Within DFT-r2SCAN, the neutral point defect V_Pt in orthorhombic CaPtAl [Pnma] (Pt-rich) is found to have a ΔEf without atomic relaxation of 3.24 eV and a change in total magnetic moment of 0.0 μB. Within DFT-r2SCAN, the neutral point defect V_Sn in B20 RhSn (Sn-rich) is found to have a ΔEf without atomic relaxation of 2.98 eV and a change in total magnetic moment of 0.0 μB.